When Tb (terbium metal) [Im-3m, No. 229] is calculated with r2SCAN meta-GGA, the density is 8.08 g/cm³ and the total density of states (TDOS) at EF is 2.21 per eV per atom. Experimentally, it has a density of 7.82 g/cm³ (β, body-centered cubic, 1562 K).
We ran r2SCAN+rVV10 on Cu2GeSeS2 [Imm2, No. 44] and found that its density is 4.97 g/cm³, its ΔE vs. competing phases is 2 meV/atom and its cohesive energy Ec is 3.91 eV/atom.
When Y2SiTe [R-3m, No. 166] is calculated with r2SCAN+rVV10, the density is 5.08 g/cm³, the ΔE vs. competing phases is 17 meV/atom, the cohesive energy Ec is 5.31 eV/atom and the total density of states (TDOS) at EF is 0.12 per eV per atom.
We ran r2SCAN+rVV10 on Mg3ZnTe4 [P-43m] and found that its density is 4.20 g/cm³, its ΔE vs. competing phases is 15 meV/atom and its cohesive energy Ec is 3.02 eV/atom.
We ran r2SCAN+rVV10 on BaAgBiSe3 [Cmcm] and found that its density is 6.96 g/cm³, its ΔE vs. competing phases is -1 meV/atom and its cohesive energy Ec is 3.72 eV/atom.
We ran r2SCAN meta-GGA on ordered HgTe0.2Se0.8 [I-4, No. 82] and found that its density is 7.84 g/cm³, its ΔE vs. competing phases is 8 meV/atom, its cohesive energy Ec is 1.71 eV/atom and its total density of states (TDOS) at EF is 0.01 per eV per atom.
When ordered W0.8Mo0.2 [I4/m, No. 87] is calculated with r2SCAN meta-GGA, the density is 17.41 g/cm³, the ΔE vs. competing phases is 3 meV/atom, the cohesive energy Ec is 7.50 eV/atom and the total density of states (TDOS) at EF is 0.41 per eV per atom.
When IrGeAs [Pmn2_1, No. 31] is calculated with r2SCAN+rVV10, the density is 11.13 g/cm³, the ΔE vs. competing phases is 2 meV/atom and the cohesive energy Ec is 5.32 eV/atom.
When Co4Ca2Ge3P [P4mm, No. 99] is calculated with GGA-PBEsol, the density is 6.21 g/cm³, the ΔE vs. competing phases is 3 meV/atom and the total density of states (TDOS) at EF is 0.62 per eV per atom.
We ran r2SCAN meta-GGA on Ag4Pd3 [Immm, No. 71] and found that its density is 11.01 g/cm³, its ΔE vs. competing phases is 5 meV/atom, its cohesive energy Ec is 3.46 eV/atom and its total density of states (TDOS) at EF is 0.36 per eV per atom.
We ran r2SCAN meta-GGA on Ga2Ir2Na [P4/nmm, No. 129] and found that its density is 10.24 g/cm³, its ΔE vs. competing phases is 142 meV/atom, its cohesive energy Ec is 4.45 eV/atom and its total density of states (TDOS) at EF is 0.37 per eV per atom.
When NbTe3 [P2_1/m, No. 11] is calculated with r2SCAN+rVV10, the density is 7.22 g/cm³, the ΔE vs. competing phases is 57 meV/atom, the cohesive energy Ec is 3.96 eV/atom and the total density of states (TDOS) at EF is 0.35 per eV per atom.
When SbTe [P-3m1] is calculated with r2SCAN+D4, the density is 6.34 g/cm³, the ΔE vs. competing phases is 3 meV/atom and the total density of states (TDOS) at EF is 0.02 per eV per atom.
When monoclinic GeAs [C2/m] is calculated with r2SCAN+rVV10, the density is 5.19 g/cm³, the ΔE vs. competing phases is -12 meV/atom and the cohesive energy Ec is 3.62 eV/atom. When it is measured, the density is 5.37 g/cm³ (SiAs type, directly measured density).
We ran r2SCAN meta-GGA on Au9Pd2Sr3 [Immm, No. 71] and found that its density is 12.29 g/cm³, its ΔE vs. competing phases is 32 meV/atom, its cohesive energy Ec is 3.75 eV/atom and its total density of states (TDOS) at EF is 0.32 per eV per atom.
We ran r2SCAN+rVV10 on Au2CaS2 [I4_1/amd, No. 141] and found that its density is 7.62 g/cm³ and its cohesive energy Ec is 4.15 eV/atom.
When CdSiN2 [Pna2_1, No. 33] is calculated with r2SCAN+rVV10, the density is 5.94 g/cm³, the ΔE vs. competing phases is -3 meV/atom and the cohesive energy Ec is 4.73 eV/atom.
When brunogeierite (iron orthogermanate) is calculated with r2SCAN+U, the density is 5.50 g/cm³ and the ΔE vs. competing phases is -43 meV/atom. In experiments on Fe2GeO4 (Fd-3m), the density is 5.51 g/cm³ (brunogeierite, calculated from X-ray cell).
We ran rev-vdW-DF2 on NdCF [C2/m, No. 12] and found that its density is 6.28 g/cm³, its ΔE vs. competing phases is 19 meV/atom and its total density of states (TDOS) at EF is 0.27 per eV per atom.
We ran r2SCAN meta-GGA on GdLa2O3 [P-3m1, No. 164] and found that its density is 8.26 g/cm³, its ΔE vs. competing phases is 42 meV/atom, its cohesive energy Ec is 6.44 eV/atom and its total density of states (TDOS) at EF is 0.47 per eV per atom.
We ran r2SCAN meta-GGA on IrGdSi3 [I4mm, No. 107] and found that its density is 8.38 g/cm³, its ΔE vs. competing phases is -21 meV/atom, its cohesive energy Ec is 5.85 eV/atom and its total density of states (TDOS) at EF is 0.27 per eV per atom.
When ZrOTe [P4/nmm, No. 129] is calculated with r2SCAN meta-GGA, the density is 6.28 g/cm³, the ΔE vs. competing phases is 35 meV/atom and the cohesive energy Ec is 5.97 eV/atom.
We ran r2SCAN meta-GGA on CrMn2SbO6 [R3, No. 146] and found that its density is 5.59 g/cm³, its ΔE vs. competing phases is 48 meV/atom and its cohesive energy Ec is 4.90 eV/atom.
We ran r2SCAN+rVV10 on Bi2TeSe2 [Pnma, No. 62] and found that its density is 7.40 g/cm³, its ΔE vs. competing phases is 47 meV/atom and its cohesive energy Ec is 2.92 eV/atom. When Bi2TeSe2 (tetradymite structure, R-3m) is measured, the density is 7.94 g/cm³ (from X-ray cell).
When NiMg3O4 [Pm-3m, No. 221] is calculated with r2SCAN meta-GGA, the density is 4.42 g/cm³, the ΔE vs. competing phases is -10 meV/atom and the cohesive energy Ec is 5.19 eV/atom.
We ran r2SCAN meta-GGA on Na2Se2O7 [P-1] and found that its density is 3.41 g/cm³, its ΔE vs. competing phases is -12 meV/atom and its cohesive energy Ec is 3.62 eV/atom.
We ran r2SCAN meta-GGA on DyGa3 [Pm-3m] and found that its density is 8.15 g/cm³, its ΔE vs. competing phases is 33 meV/atom and its total density of states (TDOS) at EF is 0.42 per eV per atom.
When Nb3Al2N [P4132] is calculated with r2SCAN meta-GGA, the density is 6.61 g/cm³, the ΔE vs. competing phases is -39 meV/atom, the cohesive energy Ec is 6.01 eV/atom and the total density of states (TDOS) at EF is 0.33 per eV per atom. In experiments on it, the density is 6.61 g/cm³ (cubic, X-ray density from lattice parameter).
When OsPr2LiO6 [P2_1/c, No. 14] is calculated with r2SCAN meta-GGA, the density is 7.76 g/cm³ and the ΔE vs. competing phases is -47 meV/atom.
When Ti3SiN2 [P6_3/mmc, No. 194] is calculated with GGA-PBEsol, the density is 4.98 g/cm³, the ΔE vs. competing phases is 12 meV/atom and the total density of states (TDOS) at EF is 0.38 per eV per atom.
We ran r2SCAN meta-GGA on NiSc7Br12 [R-3] and found that its density is 4.15 g/cm³, its ΔE vs. competing phases is -4 meV/atom and its cohesive energy Ec is 4.14 eV/atom.
When Li3SbO4 (lithium orthoantimonate) [P2/c, No. 13] is calculated with r2SCAN meta-GGA, the density is 4.55 g/cm³, the ΔE vs. competing phases is -42 meV/atom and the cohesive energy Ec is 4.35 eV/atom.